Simulation summary

half-Heusler TiCoSb (space group F-43m) | r2SCAN+D3 | spin moment per Ti atom: 0.00 μ_B | spin moment per Co atom: 0.00 μ_B
B2 TiNi (space group Pm-3m) | HSEsol | spin moment per Ti atom: 0.69 μ_B | spin moment per Ni atom: 1.16 μ_B
rhombohedral TiF3 (space group R-3c) | MS2 | spin moment per Ti atom: 0.71 μ_B
C14 TiCr2 | HSEsol | spin moment per Ti atom: 0.27 μ_B | spin moment per Cr atom: 1.56 μ_B
CsCl-type TiCo | vdW-DF-cx | spin moment per Ti atom: 0.00 μ_B | spin moment per Co atom: 0.79 μ_B
η-Ti4Ni2O | HSEsol | spin moment per Ti atom: 0.47 μ_B | spin moment per Ni atom: 0.54 μ_B
spinel LiTi2O4 (space group Fd-3m) | PBE+D3 | spin moment per Ti atom: 0.00 μ_B
B19 TiPt (space group Pmma) | B3LYP | spin moment per Ti atom: 0.44 μ_B
L21 Pd2TiIn | HSE06+D3 | spin moment per Ti atom: 0.49 μ_B
Ti5Ge3 (titanium germanide) (space group #193) | vdW-DF2 | spin moment per Ti atom: 0.00 μ_B
TiOBr (space group Pmmn) | HSE06+D3 | spin moment per Ti atom: 0.67 μ_B
A15 Ti3Ir (space group #223) | revPBE+D3 | spin moment per Ti atom: 0.00 μ_B